First-principles data

formula  space group  functional  result
monoclinic La$_2$HfZrP$_4$  P2/m  r²SCAN  DOS at the Fermi level (SOC included) 0.38 per eV per atom; spin-orbit-corrected cohesive energy E$_{coh}$ 5.74 eV atom⁻¹
SrY2Ir2  I4/mmm  r²SCAN  DOS at the Fermi level (SOC included) 0.33 per eV per atom
CaPtAl4  Cmcm  r²SCAN  DOS at the Fermi level (SOC included) 0.28 per eV per atom; spin-orbit-corrected cohesive energy E$_{coh}$ 4.26 eV atom⁻¹
orthorhombic V$_4$RuIr$_3$  Pmc2$_1$  r²SCAN  DOS at the Fermi level (SOC included) 0.37 per eV per atom; spin-orbit-corrected cohesive energy E$_{coh}$ 6.01 eV atom⁻¹
orthorhombic SrCaPt$_2$Sn$_4$  Amm2  r²SCAN  DOS at the Fermi level (SOC included) 0.29 per eV per atom
Mg2NiIr3Si4  P-4m2  r²SCAN  DOS at the Fermi level (SOC included) 0.38 per eV per atom; spin-orbit-corrected cohesive energy E$_{coh}$ 5.22 eV atom⁻¹
tetragonal Zr$_2$PtBe$_2$  P4/mbm  r²SCAN  DOS at the Fermi level (SOC included) 0.56 per eV per atom; spin-orbit-corrected cohesive energy E$_{coh}$ 5.44 eV atom⁻¹
TaCuAu  P-6m2  r²SCAN  DOS at the Fermi level (SOC included) 0.32 per eV per atom
Zr6IrAl2  P-62m  r²SCAN  DOS at the Fermi level (SOC included) 1.13 per eV per atom; spin-orbit-corrected cohesive energy E$_{coh}$ 5.74 eV atom⁻¹
YRhIrSi2  I-4m2  r²SCAN  DOS at the Fermi level (SOC included) 0.38 per eV per atom; spin-orbit-corrected cohesive energy E$_{coh}$ 6.19 eV atom⁻¹
HfTaMo  I4mm  r²SCAN  DOS at the Fermi level (SOC included) 1.20 per eV per atom
cubic PdSnAs  F$\bar{4}$3m  r²SCAN  DOS at the Fermi level (SOC included) 0.59 per eV per atom